DFT results

| Compound | Case | Functional | Remark | Result |
|---|---|---|---|---|
| amorphous In-Zn oxide (In:Zn = 1:2) | O atom (bonded to 2 In and 2 Zn at 2.07 to 2.17 Å), defect-free, quenched sample 7 | HSE06 on r2SCAN geometries | such values missed their lab check; a learned potential made the glass | NQCC C_Q for ¹⁷O 2.60 MHz |
| amorphous In-Ga-Zn-O (In:Ga:Zn = 3:2:1) | O atom (bonded to 4 In; 2.39 Å from the defect) at an O vacancy (charge +2; the missing O was bonded to 3 In; nearest metals In at 2.0 Å, In at 2.3 Å, In at 2.4 Å, Ga at 3.1 Å and Ga at 3.4 Å) | HSE06 on r2SCAN geometries | such values missed their lab check; a learned potential made the glass | NQCC C_Q for ¹⁷O 4.15 MHz |
| amorphous Ga-Zn oxide (Ga:Zn = 1:5) | O atom (bonded to 1 Ga and 3 Zn; 3.08 Å from the defect) at an O vacancy holding one H (charge +1; as H on metal; the missing O was bonded to 4 Zn; nearest metals Zn at 1.9 Å, Zn at 2.0 Å, Zn at 2.0 Å, Zn at 2.4 Å and Zn at 3.1 Å) | r²SCAN | such values missed their lab check; a learned potential made the glass | NQCC C_Q for ¹⁷O 5.40 MHz; electric field gradient asymmetry parameter 0.14 |
| amorphous In-Ga-Zn-O (In:Ga:Zn = 1:3:2) | O atom (bonded to 1 In, 1 Ga and 1 Zn at 1.86 to 2.13 Å), quenched, defect-free, sample ID 6 | HSE06 on r2SCAN geometries | such values missed their lab check; a learned potential made the glass; the sign means little, as η is near 1 | NQCC C_Q for ¹⁷O 4.53 MHz |
| amorphous ternary oxide containing indium and gallium in a mole ratio of 1 to 5 | O atom (bonded to 1 In and 2 Ga; 1.66 Å from the defect) at an O vacancy (charge +2; the missing O was bonded to 3 Ga; nearest metals Ga at 1.4 Å, Ga at 2.2 Å, Ga at 2.4 Å, Ga at 3.4 Å and Ga at 3.5 Å) | LAK on r2SCAN geometries | such values missed their lab check; a learned potential made the glass; the structure isn't a minimum in HSE06; includes a lasting rearrangement of the glass | NQCC C_Q for ¹⁷O 6.09 MHz |
| amorphous ternary oxide containing indium and zinc in a mole ratio of 1 to 3 | O atom (bonded to 1 In and 3 Zn at 1.97 to 2.22 Å), quenched, defect-free, sample ID 5 | HSE06 on r2SCAN geometries | such values missed their lab check; a learned potential made the glass | NQCC C_Q for ¹⁷O -2.12 MHz |
| amorphous ternary oxide containing indium and gallium in a mole ratio of 2 to 1 | O atom (bonded to 2 In and 1 Ga; 3.35 Å from the defect) at an O vacancy with one H 2.6 Å away (charge -1; as H on metal; the missing O was bonded to 3 In and 1 Ga; the metals nearest to the vacant site are In at 1.7 Å, Ga at 2.2 Å, In at 2.2 Å, Ga at 2.5 Å and Ga at 3.5 Å) | r²SCAN | such values missed their lab check; a learned potential made the glass; metals trap two of the electrons, and in HSE06 such forms are almost never as stable as charge +1 | NQCC C_Q for ¹⁷O 4.61 MHz; electric field gradient asymmetry parameter 0.29 |
| amorphous In-Ga-Zn-O (In:Ga:Zn = 4:1:1) | O atom (bonded to 4 In; 3.19 Å from the defect) at interstitial H (charge +1; as a hydroxyl; nearest metals In at 2.5 Å, Zn at 2.5 Å, In at 2.6 Å, In at 2.8 Å and In at 3.0 Å) | HSE06 on r2SCAN geometries | such values missed their lab check; a learned potential made the glass; the sign means little, as η is near 1 | NQCC C_Q for ¹⁷O -1.91 MHz |
| amorphous ternary oxide containing gallium and zinc in a mole ratio of 5 to 1 | O atom (bonded to 3 Ga; 3.56 Å from the defect) at an O vacancy (charge 0; the missing O was bonded to 3 Ga; nearest metals Ga at 1.5 Å, Ga at 1.6 Å, Ga at 2.1 Å, Ga at 3.6 Å and Ga at 3.7 Å) | r²SCAN | such values missed their lab check; a learned potential made the glass | NQCC C_Q for ¹⁷O 4.23 MHz; electric field gradient asymmetry parameter 0.89 |
| amorphous ternary oxide containing indium and gallium in a mole ratio of 3 to 1 | O atom (bonded to 3 In at 2.03 to 2.08 Å), quenched, defect-free, sample ID 8 | HSE06 on r2SCAN geometries | such values missed their lab check; a learned potential made the glass | NQCC C_Q for ¹⁷O 6.65 MHz |
| amorphous ternary oxide containing gallium and zinc in a mole ratio of 2 to 1 | O atom (bonded to 1 Ga and 3 Zn at 1.93 to 2.02 Å), quenched, defect-free, sample ID 3 | HSE06 on r2SCAN geometries | such values missed their lab check; a learned potential made the glass | NQCC C_Q for ¹⁷O -2.74 MHz |
| amorphous In-Ga-Zn-O (In:Ga:Zn = 1:4:1) | O atom (bonded to 2 Ga and 1 Zn; 2.48 Å from the defect) at an O vacancy (charge +2; the missing O was bonded to 2 Ga and 1 Zn; nearest metals Ga at 1.6 Å, Ga at 2.4 Å, Zn at 2.7 Å, Ga at 3.0 Å and Ga at 3.5 Å) | r²SCAN | such values missed their lab check; a learned potential made the glass; includes a lasting rearrangement of the glass | NQCC C_Q for ¹⁷O 6.45 MHz; electric field gradient asymmetry parameter 0.45 |
| a-InGaZnO4 obtained at a quenching rate of 3 K ps⁻¹ | O atom (bonded to 2 In and 1 Ga; 3.57 Å from the defect) at interstitial H (charge -1; as a hydroxyl; nearest metals Zn at 2.5 Å, In at 2.6 Å, In at 2.7 Å, In at 2.7 Å and In at 2.7 Å) | r²SCAN | such values missed their lab check; a learned potential made the glass; metals trap two of the electrons, and in HSE06 such forms are almost never as stable as charge +1; includes a lasting rearrangement of the glass | NQCC C_Q for ¹⁷O 6.10 MHz; electric field gradient asymmetry parameter 0.25 |
| amorphous In-Ga-Zn-O (In:Ga:Zn = 4:2:3) | O atom (bonded to 2 In, 1 Ga and 1 Zn; 3.97 Å from the defect) at interstitial H (charge -1; as a hydroxyl; nearest metals Zn at 2.4 Å, In at 2.7 Å, In at 2.8 Å, In at 2.8 Å and Ga at 3.4 Å) | HSE06 on r2SCAN geometries | such values missed their lab check; a learned potential made the glass; it may ionize in a larger cell; metals trap two of the electrons, and in HSE06 such forms are almost never as stable as charge +1; includes a lasting rearrangement of the glass | NQCC C_Q for ¹⁷O -3.45 MHz |
| amorphous ternary oxide containing gallium and zinc in a mole ratio of 1 to 2 | O atom (bonded to 3 Ga; 2.60 Å from the defect) at an O vacancy (charge 0; the missing O was bonded to 1 Ga and 2 Zn; nearest metals Ga at 1.5 Å, Zn at 1.5 Å, Zn at 2.1 Å, Ga at 3.2 Å and Zn at 3.4 Å) | HSE06 on r2SCAN geometries | such values missed their lab check; a learned potential made the glass | NQCC C_Q for ¹⁷O 5.96 MHz |
| amorphous In-Ga-Zn oxide (In:Ga:Zn = 1:1:4) | O atom (bonded to 4 Zn at 1.91 to 1.98 Å), defect-free, quenched sample 6 | r²SCAN | such values missed their lab check; a learned potential made the glass | NQCC C_Q for ¹⁷O -3.03 MHz; electric field gradient asymmetry parameter 0.23 |